DFT results

| crystal | symmetry | case | functional | result |
|---|---|---|---|---|
| NbBeB | P63/mmc | - | r2SCAN | electrical resistivity of a square nanowire 8 nm wide at 300 K (r2SCAN) 45.7 micro-ohm cm |
| Ti3N2Cl2 | R-3m | double counting: following, bands: r2scan, kelvin: 600, wavelength: 633 | r2SCAN+DMFT at 600 K with no U on the anions, paramagnetic, from the conductivity under 0.5 eV | DMFT plasma frequency from the optical conductivity below 0.5 eV 3.45 eV |
| beta-cadmium diphosphide | P43212 | - | AMSET (on r2SCAN's bands) | electron drift mobility in the photodiode 91.9 cm² V⁻¹ s⁻¹; μ_p in the photodiode 50.0 cm² V⁻¹ s⁻¹ |
| rhombohedral ordered In1.5Al0.5S3 | R3 | - | r2SCAN | volumetric mass density 4.47 g/cm³; signed distance to the hull of all other phases (positive above) 46 meV per atom; E_coh 3.70 eV atom⁻¹ |